DFT results

Compound; Case; Theory; Remark; Isotropic part of the ¹¹⁵In hyperfine tensor [MHz]; Smallest-magnitude principal value of the ¹¹⁵In hyperfine tensor [MHz]; Intermediate-magnitude principal value of the ¹¹⁵In hyperfine tensor [MHz]; Principal ¹¹⁵In hyperfine coupling constant of greatest magnitude [MHz]
amorphous InGaZnO4 of low density (4.75 g/cm³); "In atom (neighbours O at 2.09, 2.14 and 2.31 Å; nearest metal Ga at 3.15 Å; 3.17 Å from the defect) with the most spin in its sphere at an O vacancy holding one H (charge 0; as H on metal; the missing O was bonded to 2 In and 1 Ga; nearest metals Ga at 1.6 Å, In at 2.3 Å, In at 3.2 Å, Ga at 3.3 Å and In at 3.6 Å)"; LAK on r2SCAN geometries; "not checked against measurements; a learned potential made the glass; the isotropic part lacks core polarization; this form is never the stable one in HSE06"; 7918; 7845; 7846; 8063
amorphous 2:1:3 indium-gallium-zinc oxide; "In atom (neighbours O at 2.07, 2.18, 2.19, 2.19, 2.32 and 2.52 Å; nearest metal Zn at 2.98 Å; 4.1 Å from the defect) at an O vacancy (charge +1; the missing O was bonded to 1 Ga and 2 Zn; nearest metals Ga at 1.7 Å, Zn at 2.0 Å, Zn at 2.1 Å, Zn at 3.0 Å and Ga at 3.5 Å)"; HSE06 on r2SCAN geometries; "not checked against measurements; a learned potential made the glass; this method's Ga and In couplings were 30 to 70% too small in two measured radicals; the isotropic part lacks core polarization; this form is never the stable one in HSE06"; 64.5; 63.4; 63.7; 66.4
amorphous 1:2:1 indium-gallium-zinc oxide; "In atom (neighbours O at 2.10, 2.11, 2.14, 2.19 and 2.21 Å; nearest metal Ga at 3.02 Å; 6.35 Å from the defect) at interstitial H (charge 0; as H on metal; nearest metals Zn at 1.7 Å, Zn at 2.6 Å, Ga at 2.9 Å, Ga at 3.2 Å and Zn at 3.3 Å)"; HSE06 on r2SCAN geometries; "a learned potential made the glass; the structure isn't a minimum in HSE06; this method's Ga and In couplings were 30 to 70% too small in two measured radicals; the isotropic part lacks core polarization; this form is never the stable one in HSE06"; 7.4; 6.6; 6.8; 9.0
amorphous 3:2:1 indium-gallium-zinc oxide; "In atom (neighbours O at 2.09, 2.13, 2.15, 2.18 and 2.19 Å; nearest metal In at 3.24 Å; 2.34 Å from the defect) at an O vacancy (charge +1; the missing O was bonded to 3 In; nearest metals In at 2.1 Å, In at 2.2 Å, In at 2.3 Å, Ga at 3.0 Å and Ga at 3.4 Å)"; r2SCAN; "not checked against measurements; a learned potential made the glass; it may ionize in a larger cell; this method's Ga and In couplings were 30 to 70% too small in two measured radicals; the isotropic part lacks core polarization; this form is never the stable one in HSE06"; 175; 166; 168; 192